PET-OMAD-S+D3(BJ) (machine-learned potential) gives a 2D sheet of boron monoselenide (BSe) (2L, parallel orientation, Se eclipsing Se) a binding energy of the two layers of 0.376 J/m². r2SCAN+D3(BJ) gives a sheet of VSe2H (two layers, turned 180°, Se over H) a binding energy of the two layers of 0.416 J/m².